{"formula": "SiH3Cl adsorbed on the Si-terminated NbSi2(10-12) surface precovered with 13.7 Si atoms/nm²", "case": "slab cell with a surface area of 1.53 nm²", "xc": "rev-vdW-DF2", "remark": "the layer has a lower arrangement that the search missed", "net Bader charge of the adsorbate [e]": -0.04, "adsorption-induced work function change [eV]": -0.15, "maximum harmonic vibrational wavenumber of the adsorbate [cm-1]": 2194}